Formula; Symmetry; Method; Spin polarisation near the Fermi level [%]; Largest spin moment on one atom [μB]
HfTaTiO6 (hafnium tantalum titanium oxide); Imm2; r2SCAN+rVV10; 99.63; 0.862